First-principles data

Calculations on trigonal ordered Hg0.5Zn0.5Se in P3m1, No. 156 with WC yield a V/N of 25.6 Å³/atom.
Calculations on Zn2STe in P3m1 with HSE06@PBE yield a computed energy band gap of 1.08 eV. Measurements on ZnS0.5Te0.5 (alloy) find a band gap of 2.36 eV.
With DFT (PBEsol), we obtain for CdAlInTe4 in I-4 (at 2 GPa) a computed Eg^dir of 1.057 eV.
With MACE-MPA-0 (machine-learned potential), we obtain for hexagonal ordered Ge0.5Si0.5O2 in P6_3, No. 173 ((0001) plane strained biaxially by -0.5%) an energy difference ΔE with respect to the unstrained lattice of 0.197 meV per atom and an average in-plane stress (σxx + σyy)/2 (tensile > 0) of -0.373 GPa.